{"compound": "Li7MnTa8O24", "space_group": "C2/m", "method": "DFT (r2SCAN)", "ΔEf [eV per atom]": -2.78}
{"compound": "HgTl₂SiTe₄", "space_group": "I4̄2m, tetragonal", "system": "(110) slab", "method": "DFT (r2SCAN)", "γ_surf [J m-2]": 0.15}
{"compound": "ZrY₂N", "space_group": "Immm, orthorhombic", "method": "r2SCAN+rVV10", "theoretical density [g/cm³]": 5.31, "formation energy with respect to competing phases [meV atom⁻¹]": 97, "cohesive energy [eV per atom]": 5.82, "DOS at the Fermi level [per eV per atom]": 0.83}
{"compound": "cobalt triantimonide", "space_group": "Im3̄, cubic", "method": "r2SCAN+rVV10", "ΔEf [eV per atom]": -0.14, "lab value": "formation enthalpy = -16 kcal/mol (single crystal, 298 K)"}
{"compound": "B19 MoIr", "space_group": "Pmma", "method": "revTPSS", "ΔEf [eV per atom]": -0.33}
{"compound": "ScThGe₄", "space_group": "Amm2, orthorhombic", "method": "DFT (r2SCAN)", "net magnetic moment μ [Bohr magnetons per atom]": 0.00}
{"compound": "Bi₂AsSe₂", "space_group": "C2/m, monoclinic", "method": "r2SCAN+D4, with faces that a learned potential relaxed and DFT didn't", "E_form of a 5 nm particle from MLFF-relaxed slabs not re-relaxed in DFT [eV per atom]": -0.177}
{"compound": "In₇Sc₂₄PrS₄₈", "space_group": "R3, rhombohedral", "method": "r2SCANh", "remark": "4f moments left out", "net magnetic moment μ [Bohr magnetons per atom]": 0.00}
{"compound": "Ti3TaC2", "space_group": "R-3m", "system": "(0001) surface", "method": "RPA, on RPBE's structures", "RPA adsorption energy of CO [eV]": -2.57}
{"compound": "rhombohedral Ti₂CuS₄", "method": "DFT (r2SCAN)", "theoretical density [g/cm³]": 3.87, "formation energy with respect to competing phases [meV atom⁻¹]": 22, "cohesive energy [eV per atom]": 4.92, "DOS at the Fermi level [per eV per atom]": 0.41}
{"compound": "ZrCa₂Si₄O₁₂", "space_group": "P2₁/m, monoclinic", "method": "r2SCAN+U, scaled to measurement", "Mn²⁺ emission energy (r2SCAN+U) [eV]": 2.17}
{"compound": "Ir₅LaSi₂", "space_group": "Immm, orthorhombic", "system": "(103) slab", "method": "DFT (r2SCAN)", "γ_surf [J m-2]": 1.80}
{"compound": "Th₂Y", "space_group": "P6̄m2, hexagonal", "method": "DFT (r2SCAN)", "net magnetic moment μ [Bohr magnetons per atom]": 0.00}
{"compound": "ThBa₆O₈", "space_group": "Fm3̄m, cubic", "method": "the study of doping limits (r2SCAN, against HSE06's band edges)", "n-type doping limit (E_CBM − EF) [eV]": -0.18}
{"compound": "AlRhFe₆", "space_group": "P4/mmm, tetragonal", "method": "DFT (r2SCAN)", "particle elongation (Gibbs–Wulff construction)": 1, "flatness of the Wulff construction": 1.039, "Wulff-shape surface energy Σγ_hkl A_hkl/ΣA_hkl [J m-2]": 2.35, "E_form (5 nm NP) [eV per atom]": 0.091, "sphericity (Wulff construction)": 0.97}
{"compound": "calcium thiosilicate", "space_group": "Pnma, orthorhombic", "method": "DFT (r2SCAN)", "theoretical density [g/cm³]": 2.27, "formation energy with respect to competing phases [meV atom⁻¹]": -40, "cohesive energy [eV per atom]": 4.72}
{"compound": "Sc₅Te₃", "space_group": "Pnma, orthorhombic", "method": "DFT (r2SCAN)", "volume per atom [A^3/atom]": 23.0}
{"compound": "NaMg₄As₃O₁₂", "space_group": "I4̄2d, tetragonal", "method": "hybrid DFT (HSE06)", "computed Eg [eV]": 5.66}
{"compound": "LaLiSb", "space_group": "P6̄m2, hexagonal", "method": "r2SCAN+rVV10", "volume per atom [A^3/atom]": 26.1}
{"compound": "CaGeO3 perovskite", "space_group": "Pnma", "system": "interstitial Zn", "method": "r2SCAN, against HSE06's band edges", "deepest defect transition level, from the nearer of the VBM and CBM [eV]": 0.19}
{"compound": "LiKS", "space_group": "P4/nmm, tetragonal", "method": "DFT (r2SCAN)", "computed Eg [eV]": 3.74}
{"compound": "In₃Cu", "space_group": "P2₁/m, monoclinic", "method": "DFT (r2SCAN)", "ΔEf [eV per atom]": 0.02}
{"compound": "Nd2W3O12", "space_group": "Pbcn", "method": "DFT (r2SCAN)", "remark": "4f moments left out", "net magnetic moment μ [Bohr magnetons per atom]": 0.00}
{"compound": "Co8Ir", "space_group": "I4/mmm", "system": "dilute As solute", "method": "DFT (r2SCAN)", "solution enthalpy ΔH_sol of arsenic [eV]": 0.30, "enthalpy of solution of As at saturation [eV]": 1.14, "relaxation volume of the As solute [Å³]": -2.5}
{"compound": "La3PdCu3", "space_group": "Cmcm", "system": "(001) surface", "method": "DFT (r2SCAN)", "work function φ [eV]": 2.46}
{"compound": "wurtzite-derived beryllium silicon nitride", "method": "r2SCAN+rVV10", "theoretical density [g/cm³]": 3.25, "formation energy with respect to competing phases [meV atom⁻¹]": -150, "cohesive energy [eV per atom]": 6.03, "lab value": "density = 3.24 g/cm³ (298 K, X-ray)"}
{"compound": "HgRbSbSe₃", "space_group": "P2₁/c, monoclinic", "system": "(001) slab", "method": "r2SCAN+rVV10", "γ_surf [J m-2]": 0.40}
{"compound": "CoSbSe", "space_group": "P2/m, monoclinic", "method": "r2SCAN+rVV10", "volume per atom [A^3/atom]": 18.6}
{"compound": "Pd(IO3)2", "space_group": "Pbca", "method": "r2SCAN+rVV10", "theoretical density [g/cm³]": 5.85, "formation energy with respect to competing phases [meV atom⁻¹]": 7, "cohesive energy [eV per atom]": 3.07}
{"compound": "full-Heusler BiAuSr₂", "method": "Slack's formula on r2SCAN+rVV10's elastic constants", "κL (Slack, 300 K) [W/mK]": 4.8}
{"compound": "NaNi2O4", "space_group": "P2/m", "method": "DFT (r2SCAN)", "particle elongation (Gibbs–Wulff construction)": 1.02, "flatness of the Wulff construction": 1.485, "area fraction of the dominant facet family in the Wulff shape [%]": 46, "Wulff-shape surface energy Σγ_hkl A_hkl/ΣA_hkl [J m-2]": 0.75, "E_form (5 nm NP) [eV per atom]": -1.180}
{"compound": "Aurivillius-phase calcium bismuth tantalate", "space_group": "Cmc2₁, orthorhombic", "method": "DFT (r2SCAN)", "K0 [GPa]": 83}